When gaseous BiPh3 (name: triphenylbismuth) is calculated with PBE0-D3(BJ)//ωB97X-D3(BJ) (remark: not checked against measurements), the vertical ionization energy is 7.83 eV and the adiabatic ionization energy is 7.47 eV. When gaseous GaCl(AsH3) (name: (arsine)chlorogallium) is calculated with CCSD(T)//ωB97X-D3(BJ) (remark: not checked against measurements), the vertical ionization energy is 9.26 eV, the adiabatic ionization energy is 8.44 eV, the vertical electron affinity is 0.13 eV, the adiabatic electron affinity is 0.25 eV and the anion vertical detachment energy is 0.42 eV. We ran PBE0-D3(BJ)//ωB97X-D3(BJ) on gaseous SeOBr (name: bromooxoselenium) (remark: not checked against measurements) and found that its vertical ionization energy is 9.55 eV, its adiabatic ionization energy is 9.44 eV and its vertical electron affinity is 1.80 eV. When gaseous GaMe2(tBu) (name: (tert-butyl)dimethylgallium) is calculated with r²SCAN-D4//ωB97X-D3(BJ) (remark: this method's mean absolute error is over its lab check's limit), the vertical ionization energy is 8.09 eV. We ran PBE0-D3(BJ)//ωB97X-D3(BJ) on gaseous Si(NMe2)3(OiPr) (name: tris(dimethylamino)(isopropoxy)silane) (remark: not checked against measurements) and found that its vertical ionization energy is 7.37 eV and its adiabatic ionization energy is 6.91 eV. We ran PBE0-D3(BJ)//ωB97X-D3(BJ) on gaseous IrCp(CO)(PF3) (name: carbonyl(cyclopentadienyl)(trifluorophosphine)iridium) (remark: not checked against measurements) and found that its vertical ionization energy is 7.74 eV, its adiabatic ionization energy is 7.38 eV, its adiabatic electron affinity is 0.43 eV and its anion vertical detachment energy is 1.57 eV. We ran PBE0-D3(BJ)//ωB97X-D3(BJ) on gaseous GeH(NH2) (name: amidohydridogermanium) (remark: not checked against measurements) and found that its vertical ionization energy is 9.00 eV, its adiabatic ionization energy is 8.63 eV, its adiabatic electron affinity is 0.22 eV and its anion vertical detachment energy is 0.46 eV. We ran B2GP-PLYP-D3(BJ)//ωB97X-D3(BJ) on gaseous SnPhCl3 (name: trichloro(phenyl)tin) (remark: not checked against measurements) and found that its vertical ionization energy is 9.87 eV, its adiabatic ionization energy is 9.54 eV, its vertical electron affinity is 0.43 eV, its adiabatic electron affinity is 1.86 eV and its anion vertical detachment energy is 3.28 eV. We ran PBE0-D3(BJ)//ωB97X-D3(BJ) on gaseous Ta(NEtMe)3 (name: tris(ethylmethylamido)tantalum) (remark: not checked against measurements) and found that its vertical ionization energy is 4.83 eV and its adiabatic ionization energy is 4.62 eV. When gaseous Te(iPr)F (name: fluoro(isopropyl)tellurium) is calculated with B2GP-PLYP-D3(BJ)//ωB97X-D3(BJ) (remark: not checked against measurements), the vertical ionization energy is 8.22 eV, the adiabatic ionization energy is 8.16 eV, the vertical electron affinity is 0.19 eV, the adiabatic electron affinity is 0.97 eV and the anion vertical detachment energy is 1.83 eV. We ran r²SCAN-D4//ωB97X-D3(BJ) on gaseous TaCl3(NEtMe) (name: trichloro(ethylmethylamido)tantalum) (remark: not checked against measurements) and found that its vertical ionization energy is 6.73 eV, its adiabatic ionization energy is 6.24 eV and its vertical electron affinity is 0.51 eV. We ran r²SCAN-D4//ωB97X-D3(BJ) on gaseous WF5(NEtMe) (name: (ethylmethylamido)pentafluorotungsten) (remark: not checked against measurements) and found that its vertical ionization energy is 9.71 eV, its vertical electron affinity is 1.78 eV, its adiabatic electron affinity is 2.20 eV and its anion vertical detachment energy is 2.52 eV. When gaseous HfCl3(NC4H8) (name: trichloro(pyrrolidino)hafnium) is calculated with r²SCAN-D4//ωB97X-D3(BJ) (remark: not checked against measurements), the vertical ionization energy is 8.69 eV, the adiabatic ionization energy is 8.01 eV, the adiabatic electron affinity is 0.60 eV and the anion vertical detachment energy is 1.68 eV. When gaseous AlH2Cl (name: chlorodihydridoaluminium) is calculated with PBE0-D3(BJ)//ωB97X-D3(BJ), the vertical ionization energy is 10.89 eV and the adiabatic ionization energy is 10.55 eV. When gaseous SbH2(SH) (name: dihydrido(sulfanyl)antimony) is calculated with B2GP-PLYP-D3(BJ)//ωB97X-D3(BJ) (remark: not checked against measurements), the vertical ionization energy is 9.50 eV, the adiabatic ionization energy is 8.90 eV, the adiabatic electron affinity is 0.45 eV and the anion vertical detachment energy is 1.18 eV. We ran ωB97M-V//ωB97X-D3(BJ) on gaseous ZnEt(SMe) (name: ethyl(methanethiolato)zinc) (remark: not checked against measurements) and found that its vertical ionization energy is 8.64 eV, its adiabatic ionization energy is 8.46 eV, its adiabatic electron affinity is 0.01 eV and its anion vertical detachment energy is 0.94 eV.